First-principles data

A (011) slab of ScTiCo2Si2 [P21/c, No. 14] was studied in r²SCAN (remark: on (011), next to Co, Sc, Si and Ti), where its adsorption energy ΔE_ads of N2 dissociated into neighboring fragments, calculated with r2SCAN equals -1.38 eV.